Q: What does HSE06 give for orthorhombic SiO2 (space group Ama2, No. 40) (under 8 GPa)?
A: The cell parameter a is 7.917 Å, the length of lattice vector b is 8.369 Å, the lattice constant c is 4.544 Å, the crystallographic density Dx is 2.651 g/cc, the mean distance to the closest neighbouring atom is 1.603 Å and the minimum distance from O to its nearest neighbors is 1.602 Å.
Experiment gives SiO2 (hexagonal) at ambient pressure a density of 2650 kg/m³ (298 K).

Task: estimate the HSEsol result for monoclinic Cu2NiSnO4 (space group P2/m, No. 10) (spiral magnetic structure, 90° turn angle).
Answer: largest local spin magnetic moment μ_spin 1.692 μB and energy relative to the FM-initialized state -1.083 meV per Ni atom